DFT results

| formula | case | functional | remark | core-level Hf 4f7/2 binding-energy shift (relative to the substrate's own line) [eV] |
|---|---|---|---|---|
| bare monoclinic-phase HfO₂ (001) substrate | surface Hf atom (bonded to 6 O, and to Cl of the adsorbate; 1.2 Å below the adsorbate-free surface's top heavy atom) beside reacted SiCl4 (split into Cl3Si (on Hf and O) and Cl (on Hf)), coverage 0.95 per nm² | HSE06 ΔSCF on r2SCAN+rVV10 geometries | its lab check passed, but had no case like this; the surface is metastable, as it has a lower form; includes a rearrangement of the slab; other products may be lower; less sure for a transition metal in a compound | 0.43 |